r²SCAN molecular dynamics gives one impact of a neutral 50 eV Ar atom on reconstructed F-terminated a-SiO₂ surface (30° off-normal incidence, trajectory 1.24 Å from O 2.6 Å beneath the top and 1.90 Å from Si 4.0 Å beneath the top, 0 K substrate) (remark: one trajectory, not a mean; a learned potential made the glass) a minimum projectile–F distance along the trajectory of 2.35 angstrom, a minimum projectile–H distance along the trajectory of 2.31 angstrom, a minimum projectile–O distance along the trajectory of 1.69 angstrom, a minimum projectile–Si distance along the trajectory of 2.20 angstrom, a maximum recoil energy of any O target atom of 6.12 eV and a maximum recoil energy of any Si target atom of 0.98 eV.